Simulation summary

According to ωB97M-V//ωB97X-D3(BJ), gaseous MoCl3(NCMe) (name: (acetonitrile)trichloromolybdenum) has a Mo 4d share of the extra electron's orbital in the rearranged anion of 64 %, a Cl 3p share of the extra electron's orbital in the rearranged anion of 26 % and a root-mean-square radius of the extra electron's orbital in the rearranged anion of 1.7 Å.